Calculated properties

When a neutral V vacancy in VSe2 in P-3m1 (under +1.5% of biaxial strain in the (0001) plane, 24-atom cell, V-rich) is calculated with SevenNet-0 (machine-learned potential) (remark: doubtful: it includes the strain energy of another functional's geometry), the formation energy E$_f$ is 2.9 eV.

We ran PBE on neutral boron at an interstitial site in alpha-tungsten disilicide (W-rich limit, 27-atom supercell) (remark: doubtful: it includes the strain energy of another functional's geometry) and found that its formation energy E$_f$ is 3.5 eV.

We ran rev-vdW-DF2 on a neutral selenium vacancy defect (site 1 of 4) in hexagonal WMo$_3$Se$_8$ in P$\bar{6}$m2 (36-atom cell, μ$_i$ = μ$_i$(pure element)) and found that its formation energy E$_f$ is 3.1 eV.

When a neutral Ge vacancy in Si4C3Ge in Amm2 (32-atom cell, from the pure elements) is calculated with PET-OMat-S (machine-learned potential), the formation energy E$_f$ is -0.7 eV.

We ran PBEsol on a neutral Au-on-In antisite (4-fold site) in RbAu4In6 in P-6m2 (33-atom cell, from the pure elements) and found that its formation energy E$_f$ is 0.4 eV.

We ran PBEsol on neutral antisite silver on the lead sublattice in trigonal Ag$_5$Pb$_2$O$_6$ in P$\bar{3}$1m (26-atom cell, μ$_i$ = μ$_i$(pure element)) and found that its formation energy E$_f$ is 2.9 eV.

When a neutral magnesium interstitial in orthorhombic magnesium silicon nitride (32-atom cell, μ$_i$ = μ$_i$(pure element)) is calculated with r2SCAN (remark: doubtful: it includes the strain energy of another functional's geometry), the formation energy E$_f$ is 7.9 eV.

When a neutral Se vacancy (4-fold site) in CsYCdSe3 in Cmcm (36-atom cell, from the pure elements) is calculated with MACE-MPA-0+D3(BJ) (machine-learned potential), the formation energy E$_f$ is 2.7 eV.

When a neutral Li interstitial in LaCrO3 in R-3c (30-atom cell, from the pure elements) is calculated with vdW-DF (remark: doubtful: it includes the strain energy of another functional's geometry), the formation energy E$_f$ is 3.0 eV.

We ran PBEsol on a neutral mercury vacancy defect (next to 1 S and 3 Se) in trigonal Hg$_2$Zn$_2$S$_3$Se in P3m1 (32-atom cell, μ$_i$ = μ$_i$(pure element)) (remark: doubtful) and found that its formation energy E$_f$ is 1.2 eV.

When a neutral H interstitial in GaAl7N8 in Pmm2 (32-atom cell, from the pure elements) is calculated with PBE (remark: doubtful: it includes the strain energy of another functional's geometry), the formation energy E$_f$ is 3.2 eV.

When a neutral P-on-In antisite (site 5 of 5) in In5P3Sb2 in Cm (30-atom cell, from the pure elements) is calculated with r²SCAN+rVV10+SOC (remark: doubtful: it includes the strain energy of another functional's geometry), the formation energy E$_f$ is 2.7 eV.

When a neutral selenium interstitial in orthorhombic Sn$_2$S$_3$Se in Ima2 (24-atom cell, μ$_i$ = μ$_i$(pure element)) is calculated with SCAN (remark: doubtful: it includes the strain energy of another functional's geometry), the formation energy E$_f$ is 1.3 eV.

We ran PBEsol on a neutral phosphorus vacancy defect in orthorhombic GaAlNP in Pmm2 (32-atom cell, μ$_i$ = μ$_i$(pure element)) and found that its formation energy E$_f$ is 1.3 eV.

When a neutral silicon vacancy defect (site 1 of 2) in monoclinic GeSi$_2$N$_4$ in Cc (28-atom cell, μ$_i$ = μ$_i$(pure element)) is calculated with r2SCAN (remark: doubtful: it includes the strain energy of another functional's geometry), the formation energy E$_f$ is 10.1 eV.

We ran PET-MAD-S 1.6 (machine-learned potential) on a neutral silicon vacancy defect (site 1 of 2) in tetragonal BaSrSi$_4$ in I$\bar{4}$m2 (30-atom cell, μ$_i$ = μ$_i$(pure element)) and found that its formation energy E$_f$ is 0.4 eV.

We ran PET-MAD-S 1.6 (machine-learned potential) on a neutral arsenic vacancy defect (site 3 of 3) in rhombohedral In$_3$Ga$_3$PAs$_5$ in R3 (24-atom cell, μ$_i$ = μ$_i$(pure element)) and found that its formation energy E$_f$ is 3.3 eV.

We ran MACE-MPA-0+D3(BJ) (machine-learned potential) on a neutral oxygen vacancy defect (site 4 of 4) in orthorhombic HfSn$_2$SiO$_8$ in Cmm2 (24-atom cell, μ$_i$ = μ$_i$(pure element)) and found that its formation energy E$_f$ is 4.5 eV.

We ran PBEsol on a neutral hafnium vacancy defect (site 2 of 2) in D024 HfPd$_3$ in P6$_3$/mmc (Hf-rich limit, 32-atom supercell) and found that its formation energy E$_f$ is 5.5 eV.

We ran PBEsol on a neutral platinum vacancy defect in L12 Fe$_3$Pt in Pm$\bar{3}$m (Fe-rich limit, 32-atom supercell) and found that its formation energy E$_f$ is 2.8 eV.

We ran PBE on a neutral phosphorus vacancy defect in chalcopyrite magnesium silicon phosphide (32-atom cell, μ$_i$ = μ$_i$(pure element)) and found that its formation energy E$_f$ is 3.0 eV.

We ran PBEsol on a neutral Ni vacancy (site 4 of 4) in Ti3CoNi4Si4 in Pm (24-atom cell, from the pure elements) and found that its formation energy E$_f$ is 2.6 eV.

When a neutral rhodium vacancy defect in hexagonal RhCo in P$\bar{6}$m2 (biaxially strained by +2% in the (0001) plane, supercell of 36 atoms, cobalt-rich) is calculated with PBEsol, the formation energy E$_f$ is 2.6 eV.

When a neutral nitrogen vacancy defect (next to 2 Al and 4 Sc) in tetragonal ScAlN$_2$ in P4/mmm (32-atom cell, μ$_i$ = μ$_i$(pure element)) is calculated with LDA (remark: doubtful: it includes the strain energy of another functional's geometry), the formation energy E$_f$ is 4.1 eV.

When a neutral arsenic interstitial in cubic boron arsenide in F$\bar{4}$3m (As-rich limit, 32-atom supercell) is calculated with PBE+D3(BJ) (remark: doubtful: it includes the strain energy of another functional's geometry), the formation energy E$_f$ is 7.7 eV.

We ran PBEsol on a neutral lithium interstitial in rhombohedral Li$_2$NbSbO$_6$ in R3 (40-atom cell, μ$_i$ = μ$_i$(pure element)) (remark: doubtful: it includes the strain energy of another functional's geometry) and found that its formation energy E$_f$ is -0.9 eV.

When a neutral Al vacancy in In3Al2P5 in Imm2 (30-atom cell, from the pure elements) is calculated with PBEsol, the formation energy E$_f$ is 4.8 eV.

When a neutral gallium vacancy defect in trigonal In$_3$GaSe$_3$S in P3m1 (32-atom cell, μ$_i$ = μ$_i$(pure element)) is calculated with PBE+D3(BJ), the formation energy E$_f$ is 2.2 eV.

We ran PBE on a neutral silicon interstitial in monoclinic SnSi$_3$O$_8$ in C2 (24-atom cell, μ$_i$ = μ$_i$(pure element)) (remark: doubtful: it includes the strain energy of another functional's geometry) and found that its formation energy E$_f$ is 0.7 eV.

When a neutral silicon vacancy defect in orthorhombic ZrBeSi in Cmcm (biaxial ε$_∥$ = +0.75%, (10$\bar{1}$0) plane in the ordered lattice's basis, cell size 24 atoms, μ$_i$ at pure-element values) is calculated with PBEsol, the formation energy E$_f$ is 3.8 eV.

We ran MACE-MPA-0 (machine-learned potential) on a neutral lithium vacancy defect in orthorhombic LiTiPO$_5$ (32-atom cell, μ$_i$ = μ$_i$(pure element)) and found that its formation energy E$_f$ is 3.9 eV.

We ran PW91 on a neutral germanium vacancy defect (site 4 of 9) in rhombohedral Ge$_9$Sn in R3m (Sn-rich limit, 30-atom supercell) (remark: doubtful: it includes the strain energy of another functional's geometry) and found that its formation energy E$_f$ is 1.9 eV.